According to PBEsol, interstitial tin (Sn(i)) diffusion in HfO2 (hafnia) in Pca2_1, No. 29 (path: the lowest for long-range travel along one line, charge 0) (remark: a rival form or path lies close; not checked against measurements) has a pressure derivative of the migration barrier, dE_m/dP of -2.5 Å³, a strain derivative of the migration barrier for biaxial strain in the (001) plane (tensile positive) of 38 meV/% and a strain derivative of the migration barrier for uniaxial stress along [100] (tensile strain positive) of -16 meV/%.
At the r2SCAN level, the H(i)–H(i) pair in alpha-quartz silicon dioxide (charge 0, atom: O with 2 Si at 1.60 to 1.62 Å, 2.2 Å from the defect) shows a QTAIM atomic charge of O in the ground state of -1.62 e and a change in O Bader charge relative to the perfect crystal of 0.00 e.